Simulation summary

Formula	Case	Functional	max. SiF restoring force [eV/Å]	Vertical displacement of SiF at maximum force [angstrom]	Ejection angle from the surface normal as the SiF clears the surface [degrees]	in-plane centre-of-mass kinetic energy of the SiF group as it comes free [eV]	Internal (rotational + vibrational) kinetic energy of the ejected SiF as it comes clear [eV]	Instantaneous kinetic energy of the substrate atoms as the SiF breaks clear [eV]
F-Si(111) with one Si-F bond on each topmost Si atom	recoil ejection of SiF from the surface, kick along the outward normal to the group SiF as a whole, which has 3 Si-Si bonds to the surface and whose Si lies 1.61 Å below the highest atom, 1.15 nm² cell at 0 K, one trajectory after a recoil of 7.628 eV	r²SCAN molecular dynamics	4.64	1.11	1	0.00	0.03	0.56